Crystal	System	Functional	Remark	Nuclear quadrupole coupling constant C_Q of ¹⁷O [MHz]
am-InGaZnO4	O atom (bonded to 1 In, 1 Ga and 1 Zn; to 1 In, 1 Ga and 2 Zn without the defect; 1.86 Å from the defect) at interstitial H (charge -1; as a hydroxyl; nearest metals Ga at 2.2 Å, Zn at 2.4 Å, Ga at 2.4 Å, In at 2.9 Å and Ga at 3.0 Å)	HSE06 on r²SCAN geometries	such values missed their lab check; a learned potential made the glass; metals trap two of the electrons, and in HSE06 such forms are almost never as stable as charge +1; includes a lasting rearrangement of the glass	4.60